First-principles data

## free-standing HfO₂ slab (parent phase: polar orthorhombic Pca21, orientation: (001), cation layers: 4), c as the polar axis, 1×2 slab, 1 O²⁻ removed from the negative side and placed on the positive side in each 52 Å² cell
r2SCAN+rVV10 results
remark: not checked against measurements; it may have no barrier to the lower form; only metastable
surface stress along the cell's 5.01 Å edge (positive if tensile): 0.39 N/m
surface stress perpendicular to the cell's 5.01 Å edge (positive if tensile): -0.74 N/m
magnitude of the shear surface stress along the cell's 5.01 Å edge: 0.26 N/m